Sr4Al5Cd (space group Amm2) by SevenNet-0 (machine-learned potential) (remark: doubtful: it relaxed to a cell whose proportions differ from the given one's by over 8%) => atomic volume 31.2 A^3/atom
In5N2As2Sb (space group R3m), -1% uniaxial strain along [0001] by DFT (PBEsol) => atomic volume 23.6 A^3/atom
Ca2La2Pd2CuAg (space group Cm), at 1 GPa by hybrid DFT (HSE06) => atomic volume 25.4 A^3/atom
CaSn2Bi2 (space group R-3m), -1% biaxial strain in the (10-10) plane by hybrid DFT (HSE06) => atomic volume 32.1 A^3/atom